Simulation summary

With HSE12s, we obtain for a neutral Nb-on-Rh antisite (site 2 of 2) in HfNbRh6 (P4/mmm) (32-atom cell) a density of states within about 0.4 eV of the Fermi level of 0.453 states/eV per atom.